First-principles data

## CoNi2Si6 in I4/mmm, (100)-oriented surface, t_film = 5.7 Å
PBEsol results
density of states N(E) averaged over approximately E_F ± 0.2 eV: 0.519 states/eV per atom

## orthorhombic iridium monosilicide, (100)-oriented surface, t_film = 11.1 Å
r2SCAN results
remark: doubtful: it includes the strain energy of another functional's geometry
surface formation energy: 2.73 J/m²

## Al2AsIn2Sb3 in Pm, neutral Al-site vacancy (VAl) (site 1 of 4), 32 atoms per supercell
r2SCAN results
mean outward displacement of first-shell atoms from the defect site: -0.255 Å
greatest distance moved by any host atom: 0.469 Å

## Al2GaPtRu2 in Cmmm, (100)-oriented surface, t_film = 8.5 Å
PBEsol results
DOS at E_F: 0.561 states/eV per atom

## Ta2Mo2S5Se3 in Pm
PBE+D3(BJ) results
ΔE_f: -0.94 eV atom⁻¹

## quartz (silicon dioxide) in P3_221, O-site N (NO), 16.7% N doping
PBEsol results
total spin moment per cell: 1 Bohr magnetons

## FeMn2O6 in Cmce
LDA results
remark: not the ground state; doubtful
density of states N(E) averaged over approximately E_F ± 0.4 eV: 0.464 states/eV per atom
spin polarization ratio near the Fermi energy: -78.05 %

## niobium mononitride, slab model of the (11-20) surface, about 9 Å thick, with tantalum in place of the outermost niobium
PBEsol results
workfunction: 4.54 eV